Formula & Symmetry & System & Functional & Remark & Result \\
\hline
clean GaN(10-10) surface & - & etch step *NH2 + *NH → *N + NH3(g) (NH3 forming from NH2 and a neighbouring NH; once the site has reacted with 3 HF), computational cell spanning 0.99 nm² in the surface plane & HSE06-D3(BJ)//r²SCAN+rVV10 & - & calculated gap of the thin slab with its surface states (at the transition state) 2.91 eV; calculated gap of the thin slab with its surface states (after the step, with any gaseous product gone) 2.67 eV; highest occupied level of the slab (after the step, with any gaseous product gone, relative to vacuum) -8.20 eV; lowest unoccupied level of the slab (after the step, with any gaseous product gone, relative to vacuum) -5.54 eV \\
α-quartz SiO2 & - & complex formed by H at an interstitial site and S substituting for O, charge +1, C1 symmetry, local vibrational mode: the highest of 2, mainly a stretch of S-H & r²SCAN & rough, as the stretch pulls hard on its neighbours & harmonic wavenumber 2429 cm-1; harmonic wavenumber (D in place of the defect's H) 1748 cm-1; harmonic wavenumber (³⁴S in place of ³²S at an S 1.36 Å from the defect's H) 2427 cm-1 \\
non-crystalline InGaZnO4 formed by cooling at 270 kelvin per picosecond & - & In atom (bonded to 6 O; 3.83 Å from the defect) at an O vacancy holding one H (charge -1; as H on metal; the missing O was bonded to 2 In and 1 Ga; nearest metals Zn at 1.7 Å, In at 2.0 Å, In at 2.5 Å, Zn at 3.0 Å and Ga at 3.5 Å) & r²SCAN & not checked against measurements; a learned potential made the glass; it may ionize in a larger cell; metals trap two of the electrons, and in HSE06 such forms are almost never as stable as charge +1; without the cell's charged background, about 0.2 eV higher per unit of positive charge; with the core hole its sign may differ & initial-state In 1s binding-energy shift (relative to its element's mean in the defect-free film) -0.19 eV; initial-state In 1s binding-energy shift (relative to the same atom without the defect) -0.11 eV \\
single gas-phase pair of neutral N and Hf atoms & - & spin-polarized (unrestricted), lowest state found & scalar-relativistic r²SCAN & - & expectation value of S² (0.2 Å apart) 0.75; expectation value of S² (0.25 Å apart) 0.75; expectation value of S² (0.3 Å apart) 0.75; expectation value of S² (0.35 Å apart) 0.75; expectation value of S² (0.4 Å apart) 0.75; expectation value of S² (0.45 Å apart) 3.76 \\
CuZr2S4 & Fd-3m & r2SCAN structure & HSE06 & - & ballistic conductance per area (across the (001) plane) 0.315 ×10¹⁵ S/m²; ballistic conductance per area (across the (110) plane) 0.338 ×10¹⁵ S/m²; ballistic conductance per area (across the (111) plane) 0.348 ×10¹⁵ S/m² \\
reaction Ru(CH2CHCHCH2)(PhEt)(g) + 32 O3(g) → Ru(s) + 12 CO2(g) + 32 O2(g) + 8 H2O(g) & - & PhEt: ethylbenzene & ωB97M(2) with measured sublimation enthalpies & the same calculation in ωB97M-V missed its lab check & reaction enthalpy at 298 K -128.70 eV \\
dissociation of adsorbed Al(CH3)Br into adsorbed Al(CH3) and Br on Mo(111) & - & - & optB88-vdW//rev-vdW-DF2 & the same calculation in rev-vdW-DF2 missed its lab check & activation barrier from the adsorbed reactant 0.11 eV \\
ZrB2/o-Hf0.5Zr0.5O2/ZrB2 stack in short circuit ((001)-oriented Pca2_1 film, B-terminated (0001) electrodes) & - & film thickness 8 cation planes, chemically ordered alloy, AlB2-structured ZrB2 strained in-plane to match the film, atomically sharp interfaces, single-domain state, P measured from cubic fluorite & RPBE on r²SCAN+rVV10 geometries & the same calculation in r2SCAN+rVV10 missed its lab check; includes any change in the interface's bonding & change in the electron barrier on polarization switching (pointing away from the electrode minus toward it) -0.37 eV \\